Computed values

Compound  Space group  System  Method  Theoretical band gap [eV]
MgZrSiO5  Cc, #9  -  HSE06  6.05
ordered In0.2Al0.8P0.8As0.2  R3m, #160  -1% uniaxial strain parallel to [1-100]  DD-RSH-CAM+SOC  1.88
Hf3S2Se2Te2  P3m1  -  rVV10  0.00
Bi2Te2O7  C2/m, #12  +2% uniaxial strain parallel to [100]  TASK  3.80
CsScCdF6  P312, #149  -  LDA  5.07
Al3As2Sb  P3m1, #156  at 4 GPa  B3LYP  1.74
Ga3AlBSb5  Imm2, #44  -  HSE03  0.37
ordered Cd0.4Zn0.6S0.2Se0.8  R3m, #160  -  PBEsol  0.76
CdGaAlSTeSe2  P1  -  HSEsol  2.53
ordered YClI1.5Br0.5  P1, #1  in the unit cell of Sc2Cl2I3Br  PBE0-1/3  4.70
KMgP  P4/nmm, #129  -  AM05  1.78
CaYTiPt2  I-4m2, #119  in the unit cell of CaScTiPt2  rVV10  0.00